Simulation summary

Calculations on the (100) surface of BeZnSn2As4 (I-42m) (5.8 Å film) with r2SCAN meta-GGA yield a mean distance to the closest neighbouring atom of 2.403 angstrom, a film thickness (nucleus to nucleus) of 4.573 angstrom and a shortest interatomic distance d_min of 2.256 angstrom.
With PET-OMat-S (machine-learned potential), we obtain for Pb5SnSe4S2 (P2/m) a V/N of 28.7 A^3/atom.
Calculations on the (001) surface of Fe6AlSi5 (Immm) (5.8 Å film) with PET-OMat-S (machine-learned potential) yield a surface formation energy of 1.90 J m⁻².
With r2SCAN-L, we obtain for Asᵢ (q = 0) in rhombohedral CuGeAsTe (R3m, rhombohedral) (28 atoms per supercell, pure elements as reference) (remark: doubtful: it includes the strain energy of another functional's geometry) an E_f of 1.98 eV.